| formula | space group | case | functional | remark | result |
|---|---|---|---|---|---|
| Ag3Cu3N2 | P-4m2 | Mg substituting for Ag (site 2 of 2), 1 in 12 | LDA | doubtful | total magnetic moment per cell 0.000 μB; maximum site-projected spin moment 0.000 μB |
| SnGeH | - | two-dimensional (2D) nanosheet, with F for the outermost H | LDA | - | E_vac − E_F 7.0 eV |